monoclinic zirconia (P2_1/c, monoclinic), carbon incorporated on the oxygen sublattice, charge +1, spin 1/2, on the O site with 3 Zr at a mean 2.09 Å, about C1 symmetry, nucleus: Zr with 6 O at 2.05 to 2.30 Å and 1 C at 2.50 Å, 2.5 Å from the atom with the most spin by r2SCAN on HSE06 geometries (remark: this charge is never the stable one) => quadrupole coupling eQVzz/h of ⁹¹Zr -31.8 MHz, net spin on the atom (in its Voronoi cell) 0.094 electrons